Compound	System	Method	Remark	Result
polar orthorhombic (Pca21) Hf0.25Zr0.75O2 with Sr on 6.25% of the cation sites and compensating vacancies on 3.12% of the O sites	stress-free, one quasi-random Zr23Hf7Sr2O62 cell	r2SCAN meta-GGA	-	mean static permittivity (at fixed strain) 25.4; static permittivity along the long axis a (at fixed strain) 22.7; static permittivity along b (at fixed strain) 25.6; static permittivity along the polar axis c (at fixed strain) 27.9
Hf0.5Zr0.5O2 with the monoclinic P21/c structure, Ba acceptors on 6.25% of the cation sublattice, O-site vacancies (3.12%) providing charge compensation	clamped to the polar phase's (001) plane at 0% biaxial strain, in its own lowest orientation, one quasi-random Hf15Zr15Ba2O62 cell	DFT-LDA	not checked against measurements	mean static permittivity (at fixed strain) 18.8; static permittivity normal to the film (at fixed strain, with its long axis along the film's normal and its twofold axis in the film's plane) 16.1; mean optical permittivity 5.13; lowest principal static permittivity (at fixed strain) 15.6; middle principal static permittivity (at fixed strain) 20.4; highest principal static permittivity (at fixed strain) 20.4
(La, N) co-substituted perovskite SrZrO3 (1 La on Sr sites and 1 N on O sites per 8 formula units)	lowest arrangement found, stress-free, space group Pm, pseudocubic axes a ≤ b ≤ c, single domain at 0 K and fixed strain	DFT (PBEsol)	the same calculation in r2SCAN+rVV10 missed its lab check; the cell is polar, so this may be a frozen ferroelectric's response	mean static permittivity 39.5; static permittivity along a 38.5; static permittivity along b 37.8; static permittivity along c 42.3
8-formula-unit perovskite BaZrO3 cell containing 2 Y in place of Ba and 1 vacant Ba site	lowest arrangement found, stress-free, space group Pmm2, pseudocubic axes a ≤ b ≤ c, single domain at 0 K and fixed strain	DFT-LDA	the same calculation in r2SCAN+rVV10 missed its lab check	mean static permittivity 29.3; static permittivity along a 27.8; static permittivity along b 28.9; static permittivity along c 31.3